First-principles data

[DFT (r2SCAN)] rhombohedral Ni2CuAl2 (space group R3m, No. 160), neutral vacant copper site (Va_Cu), 35 atoms/cell: density of states within about 0.4 eV of the Fermi energy = 0.549 states/eV per atom
[DFT (LDA)] tetragonal Zr2Fe2In (space group P4/mbm, No. 127), tantalum-for-zirconium substitution (Ta_Zr), 1/12 substitution (remark: doubtful: it includes the strain energy of another functional's geometry): energy of substitution = 0.67 eV
[r²SCAN-L] (101)-oriented tetragonal PdNi2Al3 surface (space group P4/mmm, No. 123), thickness t = 11.1 Å: workfunction = 4.41 eV
[TM] hexagonal LaScCu4 (space group P6/mmm, No. 191): density of states within about 0.2 eV of the Fermi energy = 0.719 states/eV per atom